Calculated properties

Compound & Symmetry & Theory & Remark & Formation energy referenced to the C2/m phases of ThSe2Cl2 and LaSe2Cl2 [meV per atom] \\
\hline
monoclinic Cl4LaSe4Th & #5 & optPBE-vdW & doubtful: the cell and its end members may not have kept one structure & -19.54 \\